[r2SCAN ΔSCF on HSE06 geometries] SiO2 on Si(001) under 1.5% biaxial tension, Si atom (bonded to 1 H at 1.47 Å, 2 O at 1.62 to 1.75 Å and 1 Si at 2.32 Å; bonded to the added H; 0.2 Å into the Si from the interface) at interstitial H (charge +1; 0.4 Å into the amorphous SiO2 from the interface) in a stack (remark: atoms' shifts narrowly missed their lab check; one small model of the interface; includes a wider rearrangement of the stack; the frozen core made Si's shifts 12% too large in test molecules): Si 2p core-level shift relative to the same atom in the defect-free structure = 0.56 eV
[r2SCAN ΔSCF] diamond cubic Si (Fd-3m), As on Si's site next to interstitial O, charge +1, atom: Si with 1 O at 1.60 Å, 2 Si at 2.33 Å and 1 As at 2.39 Å, 1.6 Å from the defect (remark: such values missed their lab check; one k-point can split like atoms by about 0.3 eV; the frozen core may make Si's shifts 10 to 20% too large): Si 2p core-level binding energy shift from the defect-free crystal = 1.42 eV, Si 2p initial-state CLS vs. defect-free bulk = 1.11 eV, screening contribution to the Si 2p binding-energy shift with respect to the pristine crystal = 0.31 eV